{"compound": "TiCoNi2Ge2", "space_group": "P4mm", "system": "on the lattice of TiPdNi2Ge2", "method": "r2SCAN", "calculated Eg [eV]": 0.00}
{"compound": "ZrMo2O8", "space_group": "P-3m1", "method": "HSE06", "calculated Eg [eV]": 4.54}
{"compound": "MnAg₃", "space_group": "I4/mmm, no. 139", "method": "HSE06", "remark": "not the ground state", "calculated Eg [eV]": 0.00}
{"compound": "antiperovskite Sr₃SnO", "space_group": "Pm-3m, no. 221", "system": "(001) in-plane biaxial strain of -3%", "method": "LDA", "calculated Eg [eV]": 0.00}
{"compound": "NbFe2", "space_group": "Fd-3m", "method": "MN15-L", "calculated Eg [eV]": 0.00}
{"compound": "Nb₃Mo₃SiGe", "space_group": "R3, no. 146", "method": "HISS", "calculated Eg [eV]": 0.00}
{"compound": "Sc₅MnPd₄", "space_group": "P4/mmm, no. 123", "system": "antiferromagnetic order between adjacent (100) planes", "method": "HSE06", "calculated Eg [eV]": 0.00}
{"compound": "HCdOF", "space_group": "Pmn2₁, no. 31", "method": "GW (G0W0 from r2SCAN)", "calculated Eg [eV]": 4.32}
{"compound": "PF3", "space_group": "Ama2", "method": "HSE06+D3", "calculated Eg [eV]": 7.28}
{"compound": "Cs₂SiH₆", "space_group": "Fm-3m, no. 225", "method": "r2SCAN+D3(BJ)", "calculated Eg [eV]": 2.88}
{"compound": "BaPb2Hf3O9", "space_group": "Cmmm", "method": "mBJ", "calculated Eg [eV]": 4.36}
{"compound": "Sn₂Ge₉Si₅", "space_group": "R3m, no. 160", "method": "GFN1-xTB (tight binding)", "calculated Eg [eV]": 0.00}
{"compound": "ZrCo₂Zn", "space_group": "Fm-3m, no. 225", "method": "OFR2", "calculated Eg [eV]": 0.00}
{"compound": "Ge₅S₃Te₂", "space_group": "Immm, no. 71", "method": "r2SCAN+rVV10", "calculated Eg [eV]": 0.00}
{"compound": "Si13C", "space_group": "I-4m2", "system": "on the lattice of Ge13C", "method": "r2SCAN", "calculated Eg [eV]": 0.28}
{"compound": "ZnScAlSe2Te2", "space_group": "C2", "method": "r2SCAN", "calculated Eg [eV]": 1.05}
{"compound": "C₆H₁₈Si₂Te", "space_group": "C2/c, no. 15", "method": "rVV10", "calculated Eg [eV]": 3.54}
{"compound": "WTi5Al2", "space_group": "P-4m2", "method": "HSEsol", "calculated Eg [eV]": 0.00}
{"compound": "Cu2Sn3GeTe6", "space_group": "C2/m", "method": "r2SCAN", "calculated Eg [eV]": 0.00}
{"compound": "TiRh7", "space_group": "Fm-3m", "system": "+2% biaxial strain in the (110) plane", "method": "PBEsol", "calculated Eg [eV]": 0.00}
{"compound": "anticotunnite lithia", "system": "+3% (100) biaxial strain, out-of-plane dimension fixed", "method": "MN15", "calculated Eg [eV]": 8.58, "observed": "unstrained Li2O (Fm-3m): band gap = 8.0 eV (single crystal)"}
{"compound": "C₃H₉ISn", "space_group": "P2₁/m, no. 11", "method": "DD-r2SCANH", "calculated Eg [eV]": 6.64}
{"compound": "La2AlO2", "space_group": "I4/mmm", "system": "on the lattice of La2InO2", "method": "HSEsol+SOC", "calculated Eg [eV]": 0.00}
{"compound": "CH₃Cl", "space_group": "P2₁/c, no. 14", "system": "external pressure of 4 GPa", "method": "TASK", "calculated Eg [eV]": 6.59}
{"compound": "C₂₂H₁₀Cl₄N₂", "space_group": "P-1, no. 2", "system": "external pressure of 1.5 GPa", "method": "HSE06+D3", "calculated Eg [eV]": 2.04}
{"compound": "Sc₂PdSb₃", "space_group": "P-4m2, no. 115", "system": "(001) in-plane biaxial strain of -0.75%", "method": "SCAN+rVV10", "calculated Eg [eV]": 0.00}
{"compound": "CaN₆", "space_group": "Fddd, no. 70", "system": "(100) in-plane biaxial strain of -1.2%", "method": "HSE06", "calculated Eg [eV]": 4.72}
{"compound": "PtV₂Ge₄", "space_group": "R-3m, no. 166", "system": "at the lattice parameters of PtNi₂Ge₄", "method": "HSE06", "calculated Eg [eV]": 0.00}
{"compound": "CaMn₂P₂", "space_group": "I4/mmm, no. 139", "system": "(001) in-plane biaxial strain of +0.5%", "method": "TM", "calculated Eg [eV]": 0.00}
{"compound": "Ta3Au5", "space_group": "P4/mmm", "method": "PBEsol", "calculated Eg [eV]": 0.00}
{"compound": "CClN", "space_group": "Pmmn", "system": "on the lattice of CBrN", "method": "LDA", "calculated Eg [eV]": 6.15}
{"compound": "CO", "space_group": "Pnma", "method": "HSE06+D3", "calculated Eg [eV]": 7.62}